Simulation summary

- rutile TiO2, (111) film at +0.5% biaxial strain, space group C2/c, the ideal rutile cell's axes a ≤ b: PBEsol on r2SCAN+rVV10 geometries (remark: this method missed its lab check; its symmetry isn't settled) optical permittivity along a 7.34, optical permittivity along b 7.34, optical permittivity along c 8.85
- Chevrel-phase Mo3S4, at the r2SCAN equilibrium geometry: DFT-r2SCAN product ρλ of resistivity and mean free path (constant mean free path, along a) 37.1 ×10⁻¹⁶ Ω m², product ρλ of resistivity and mean free path (constant mean free path, along c) 32.1 ×10⁻¹⁶ Ω m², product ρλ of resistivity and mean free path (constant mean free path, from the conductivity's mean over directions) 35.3 ×10⁻¹⁶ Ω m²